Formula & Case & Theory & Remark & Acid dissociation exponent at 25 °C \\
\hline
acid dissociation [Fe(C2HO4)(H2O)4]⁺ ⇌ [Fe(C2O4)(H2O)4] + H⁺ in water & ligand, in any protonation state: oxalate & r²SCAN-D4/SMD//B3LYP-D4 with 12 explicit outer waters & the same calculation in ωB97M-V/SMD missed its lab check; the method's mean absolute error on like measurements is 2.6 log units & -0.5 \\
the aqueous equilibrium [Cd(C2H7NO)(H2O)4]²⁺ + H2O ⇌ [Cd(C2H7NO)(OH)(H2O)4]⁺ + H⁺ & ligand, in any protonation state: ethanolamine & r²SCAN-D4/SMD//B3LYP-D4 with no outer waters and a literature proton hydration energy & the same calculation in ωB97M-V/SMD missed its lab check; the method's mean absolute error on like measurements is 4.0 log units & 10.5 \\